Calculated properties

At the HISS + one-dimensional multiphonon theory with HSE06 coupling level, the H–F complex (H_i–F_i) in IGZO (space group P2/m, monoclinic) (cation-ordered structure, total magnetic moment 1 μB for q = +1 and 0 μB for q = 0) (remark: the same atoms are lower as another defect; other routes probably dominate; such values missed their lab check badly, and real capture can be far faster) shows an electron capture cross-section σn at room temperature via direct multiphonon emission, defect charge q = +1 before capture of 8.9e-20 cm² and a hole capture cross-section σp at room temperature via direct multiphonon emission, defect charge q = 0 before capture of 1e-16 cm².

At the rev-vdW-DF2//r2SCAN+rVV10 level, the reaction RuCpEt(CO)2 → C9H9O2Ru* + H* (by C-H scission; RuCpEt(CO)2 = dicarbonyl(cyclopentadienyl)(ethyl)ruthenium) at a full inhibitor layer of bis(dimethylamino)dimethylsilane (bound by SiMe2(NMe2)2 → SiC6H17N2* + ½ H2; 1.9 per nm²) on bare Ru(0001) (1.57 nm² cell) (remark: not checked against measurements; an unconfirmed saddle; the inhibitors move aside, over an unknown barrier) shows a ΔETS (vs. separated reactants) of 0.67 eV, an activation barrier relative to the adsorbed state of 1.20 eV and a shift of the transition-state energy by the inhibitor, inhibited less uninhibited surface, each at its best site of 3.20 eV.

According to r²SCAN, O vacancy in the vicinity of the a-InGaZn4O7/a-Al2O3 interface (1.3 Å into the amorphous Al2O3 from interface 2, total charge +2, reaction: H in the O vacancy + H on a nearby anion → the vacancy + H2) (remark: one path at one site in one model; may include a change elsewhere in the stack; the reactants have a lower arrangement; not checked against measurements) has a ΔE‡ (forward) of 0.37 eV and a reaction energy, ΔE of -0.71 eV.

At the r2SCAN with semicore states level, a Ga atom (bonded to 4 O at 1.81 to 1.88 Å) in a-In-Ga-O (cation ratio In:Ga = 3:1) (defect-free quenched configuration #3) (remark: such values missed their lab check; a learned potential made the glass) shows a ⁷¹Ga C_Q of 21.5 MHz.

According to HSE06 on r2SCAN+rVV10 geometries, polar o-ZrO2 co-doped with cation-site Sc (12.5%) and anion-site F (6.25%) (all stresses relaxed to zero, one SQS model Zr28Sc4O60F4, homogeneous (not domain-wall) switching with polar and spacer layers swapped) has a calculated band gap Eg (at the transition state) of 5.66 eV.

At the DFT-LDA level, antiparallel bilayer HfS2 halfway between the AbC AcB and AbC BaC stackings (biaxial strain of +4%, stacking sequence read from the bottom up, capital letters denote anions) (remark: not checked against measurements) shows an energy measured from that of the AbC AcB stacking sequence of 11.52 meV per unit cell and an interlayer distance between facing atomic planes of 3.001 Å.

At the rev-vdW-DF2 level, N absorbed interstitially just under the (111) surface of Ir (weakest-bound N at 5.2 atoms/nm² (3/cell), most stable site at 2.15–4.3 Å depth, others still adsorbed) shows a wavenumber ν̃ of the lowest of three localised nitrogen vibrations in a static lattice of 682 cm⁻¹, a N vibrational frequency (second highest of three modes, frozen lattice) of 689 cm⁻¹ and a highest of the three vibrational frequencies of N (host atoms fixed) of 760 cm⁻¹.

At the rev-vdW-DF2//r2SCAN+rVV10 level, the reaction O-H* + HfCp(OMe)3 → O-Hf(C5H5)(OMe)2* + MeOH (HfCp(OMe)3 = (cyclopentadienyl)trimethoxohafnium) on SiOCH, modeled as methylated amorphous SiO2 with 2.8 Si-CH3 and 1.4 OH per nm² (simulation cell cross-section 1.45 nm²) (remark: not checked against measurements; one patch of a glass that a learned potential made; the slab may have a lower form) shows an E(adsorbed products) − E(separated reactants) of -1.14 eV, a reaction energy to the fully separated products, referenced to the separated reactants of -0.69 eV and an energy required to desorb the gaseous product of 0.44 eV.